C replacing O, plus added H, near the interface of an amorphous SiO<sub>2</sub> layer on amorphous InGaZnO<sub>4</sub> (depth in a-InGaZnO<sub>4</sub> = 6.7 Å, relative to interface 2) was studied in r2SCAN (remark: one site in one model; includes a wider rearrangement of the stack; an unsure charge correction; its depth differs with its charge; the passivant doesn't stay bonded at the defect; a nearby site is lower; a lower state of another sort isn't counted; not checked against measurements), where its binding energy E<sub>b</sub> referenced to an isolated H atom, positive for a bound state, for the Fermi level at the valence band maximum of amorphous InGaZnO<sub>4</sub> equals 4.34 eV, its binding energy E<sub>b</sub> referenced to an isolated H atom, positive for a bound state, for the Fermi level at the middle of the amorphous InGaZnO<sub>4</sub> band gap equals 3.59 eV and its hydrogen binding energy (positive when bound, relative to the free atom) for E<sub>F</sub> at the bottom of the conduction band of amorphous InGaZnO<sub>4</sub> equals 2.83 eV.

the zirconia(100) surface (space group P4<sub>2</sub>/nmc) (tetragonal structure, 18.0 Å slab, relaxed in the 1×1 cell, cut between atomic planes 1.80 Å apart, with Zr and O outermost on both sides, for the Zr atom 1.57 Å below the outermost atom) was studied in r2SCAN (remark: may depend on the slab's thickness), where its out-of-plane displacement Δz from the bulk site (positive outward) equals 0.40 angstrom, its lateral atomic relaxation from the bulk-truncated position equals 0.68 angstrom, its partial charge from Bader analysis equals 2.66 e and its minimum Zr-O distance equals 2.032 angstrom.

The etch reaction Fe(s) + 2 HCl(g) + N2H4(g) → FeCl2(N2H4)(g) + H2(g) of bulk Fe crystal (space group Im-3m) was studied in RPBE//r²SCAN+rVV10 (remark: only r2SCAN+rVV10 has a lab check's verdict), where its net reaction energy per atom removed equals -0.45 eV.

Within r2SCAN, the antimony(01-12) surface (space group R-3m) (A7 structure, 15.8 Å slab, relaxed in the 1×1 cell, cut between atomic planes 2.92 Å apart, for the outermost Sb atom) (remark: may depend on the slab's thickness) is found to have an out-of-plane displacement Δz from the bulk site (positive outward) of -0.27 angstrom, a lateral atomic relaxation from the bulk-truncated position of 0.33 angstrom, a partial charge from Bader analysis of -0.01 e and a minimum Sb-Sb distance of 2.876 angstrom.

A C atom (bonded to 2 H, O and C; C-O 1.46 Å, C-C 1.50 Å) of intact adsorbed Si(OEt)4 on F-terminated m-HfO<sub>2</sub>(-111) (18.3 F nm⁻²) (at a coverage of 0.76/nm²) was studied in r²SCAN+rVV10 (remark: the surface is metastable, as it has a lower form; a bond of the surface opens), where its bond distance R(C–H) equals 1.09 angstrom and its Δz above the uppermost heavy atom of the adsorbate-free surface equals 2.0 angstrom.

TiCl<sub>4</sub>/Al<sub>3</sub>Ti(110) (Al termination, CH<sub>3</sub>CH(CH<sub>2</sub>)CH<sub>3</sub> precoverage 3.6 nm⁻²) (slab cell with a surface area of 1.4 nm²) was studied in rev-vdW-DF2 (remark: this method missed its lab check on clean surfaces; it binds differently on the clean surface), where its change in adsorption energy relative to the clean surface (positive = weaker binding) equals 1.75 eV.

Within r²SCAN-D4/SMD//B3LYP-D4 with 12 explicit outer waters, the aqueous equilibrium [Zr(OH)4(H2O)2] + C6H9N3O2 ⇌ [Zr(C6H8N3O2)(OH)3(H2O)] + 2 H2O (ligand, in any protonation state: L-histidinate) (remark: not checked against measurements, and ωB97M-V/SMD's mean absolute error on binding constants is 2.5 log units) is found to have a log K at 25 °C of 1.7.

Within G0W0@ωB97X-D3(BJ)//ωB97X-D3(BJ), gaseous LaCl2(NiPr2) (name: dichloro(diisopropylamido)lanthanum) (remark: not checked against measurements) is found to have a BE of occupied level 19 (levels counted from the highest, degeneracies grouped) of 23.0 eV, a BE of occupied level 20 (levels counted from the highest, degeneracies grouped) of 23.3 eV, a BE of occupied level 21 (levels counted from the highest, degeneracies grouped) of 25.4 eV, a BE of occupied level 22 (levels counted from the highest, degeneracies grouped) of 25.8 eV, a BE of occupied level 23 (levels counted from the highest, degeneracies grouped) of 26.3 eV and a BE of occupied level 24 (levels counted from the highest, degeneracies grouped) of 26.5 eV.

the reaction AlH3(N(CH3)3)* → AlH3* + N(CH3)3* on Al-terminated γ-TiAl(110) precovered with 3.7 N(CH3)2 per nm² (slab cell with a surface area of 1.37 nm²) was studied in RPBE//rev-vdW-DF2 (remark: the layer rearranges into a higher form than its reference, and a lower one may exist; an adsorbed state may be short-lived; the barrier may be far too high, as the path may not begin at the reactant's lowest pose; the barrier may be far too high, as the top wasn't joined to the reactant; no saddle, as the path falls straight to the products; the reactant is unbound in this method, so this means little), where its energy of the highest point on the proposed path relative to the adsorbed reactant equals 0.24 eV.

An In atom (bonded to 5 O at 2.09 to 2.19 Å) in amorphous indium-zinc oxide (1:2 In:Zn) (quenched, defect-free, sample ID 4) was studied in LAK on r²SCAN geometries (remark: such values missed their lab check, which had only other elements; a learned potential made the glass), where its ¹¹⁵In nuclear quadrupole coupling constant (C_Q) equals 298 MHz.

Within r²SCAN ΔSCF on r²SCAN+rVV10 geometries, a C atom (bonded to H and 2 C; one of 3 alike) of intact adsorbed MgCp2 on amorphous Al2O3 with 7.2 F per nm² (coverage 0.90 per nm²) (remark: not checked against measurements; one small patch, and a learned potential made the glass; the surface is metastable, as it has a lower form; partly dissociated, with a bond stretched by over 18%; a bond of the surface opens) is found to have a C 1s BE shift from Cp2Mg vapor (reference atom: C bonded to H, 2 C and Mg) of 0.76 eV, an initial-state C 1s CLS vs. C bonded to H, 2 C and Mg in gas-phase MgCp2 of 1.59 eV and a carbon 1s shift, final-state (screening) part, relative to C bonded to H, 2 C and Mg in gaseous magnesocene of -0.83 eV.

An O atom (bonded to 1 In and 2 Ga at 1.83 to 2.23 Å) in amorphous In-Ga-Zn oxide (In:Ga:Zn = 2:1:3) (defect-free, quenched sample 4) was studied in LAK on r²SCAN geometries (remark: such values missed their lab check; a learned potential made the glass), where its C_Q(¹⁷O) equals 3.60 MHz.